DFT results

Crystal; Symmetry; Case; Theory; Surface relaxation Δz of the outer Nb atoms (relative to the slab center, outward positive) [Å]
TaNb3Ru4; P4/mmm; (001) surface, ending in half a plane of Nb over Ru; DFT (r2SCAN); -0.43